Simulation summary

| crystal | symmetry | system | theory | remark | result |
|---|---|---|---|---|---|
| Ca₃In₂As₄ (calcium indium arsenide) | Pnnm | O substitutional on As (O(As)), Wyckoff position 4g (0.26, 0.57, 0) | r2SCAN+rVV10 with HSE06 band edges | - | transition level above valence band (+1/0) 0.47 eV; transition level below conduction band (+1/0) 0.41 eV; transition level above valence band (0/-1) 0.49 eV; transition level below conduction band (0/-1) 0.39 eV |
| rhombohedral Sb2Te3 | R-3m | Te vacancy, site 6c at 0 0 0.21 | r2SCAN+rVV10 with HSE06 band edges | further charges may be stable | transition level above valence band (+2/0) 0.10 eV; transition level below conduction band (+2/0) 0.33 eV |
| LaBiCu₂O₂S₂ | P4mm | N substitutional on O (N(O)) | r2SCAN with HSE06 band edges | - | transition level above valence band (0/-1) 0.02 eV; transition level below conduction band (0/-1) 1.40 eV |
| aragonite-type PbCO₃ | - | Cl substitutional on O (Cl(O)), Wyckoff site 4c, atomic coordinates 0.1, 0.25, 0.59 | r2SCAN with HSE06 band edges | - | transition level above valence band (+1/-1) 2.76 eV; transition level below conduction band (+1/-1) 1.87 eV |
| Ge5Si11 | Cm | As on Ge's site, site 2a at 0.87 0 0.06 | HSE06 | - | transition level above valence band (+1/0) 1.02 eV; transition level below conduction band (+1/0) 0.03 eV |
| alpha-quartz SiO₂ | - | S-Na pair (S(O)–Naᵢ) | PBE0 | S_O–Na_i(+3) may not be converged; the host may rearrange around S_O–Na_i(+3) | transition level above valence band (+3/0) 2.65 eV |
| chalcopyrite MgSnAs₂ | I4̄2d | Sb substitutional on Sn (Sb(Sn)) | DD-RSH-CAM | - | transition level above valence band (+1/0) 1.40 eV; transition level below conduction band (+1/0) 0.06 eV |
| 4H-SiC | - | C-vacancy pair (C(Si)–V(Si)) | r²SCAN | C_Si–v_Si can rearrange into a lower defect | transition level above valence band (0/-1) 1.02 eV; transition level above valence band (-1/-2) 2.00 eV; transition level above valence band (-2/-3) 2.40 eV |